## orthorhombic CuGe2O5 in Pmma, #51
HSE06 results
formation enthalpy: -1.44 eV atom⁻¹